DFT results

## Ag2AuSn (Cmcm)
AM05 results
remark: doubtful: it includes the strain energy of another functional's geometry
ΔE_mix vs. Cmcm Au3Sn and Cmcm Ag3Sn: -21.12 meV per atom

## Ag5AuSn2 (Amm2)
PET-OMat-S (machine-learned potential) results
remark: doubtful: the cell and its end members may not have kept one structure
ΔE_mix vs. Cmcm Au3Sn and Cmcm Ag3Sn: -3.814 meV per atom